DFT results

r2SCAN meta-GGA gives Li2HgSnS2Te2 (Ama2) an energy relative to the Fmm2 order of 80.08 meV/atom.
HSE06 hybrid DFT predicts that Ag2CdSiSe2Te2 (Pc, #7) has an energy relative to the Fmm2 order of -7.094 meV/atom.
DFT-LDA gives In2Ga2Te3S (Cmmm, #65) (remark: doubtful: it includes the strain energy of another functional's geometry) an energy relative to the Fmm2 order of -1.826 meV/atom.
PBE0 gives Li2HgSiS2Se2 (C2) (remark: doubtful: it includes the strain energy of another functional's geometry) an energy relative to the Fmm2 order of -5.601 meV/atom.
r2SCAN0 predicts that Cu2HgSnS2Se2 (Ama2, #40) (remark: doubtful: it includes the strain energy of another functional's geometry) has an energy relative to the Fmm2 order of 23.30 meV/atom.
SCAN+rVV10 gives Li2CdGeSe2Te2 (Aem2, #39) (remark: doubtful: it includes the strain energy of another functional's geometry) an energy relative to the Fmm2 order of 95.53 meV/atom.
r2SCAN meta-GGA gives In3AlP2Sb2 (Cm, #8) an energy relative to the Fmm2 order of -24.05 meV/atom.
HSE06 hybrid DFT predicts that Zr2Ti2Si3GeTe4 (C2, #5) (remark: doubtful: it includes the strain energy of another functional's geometry) has an energy relative to the Fmm2 order of -1.963 meV/atom.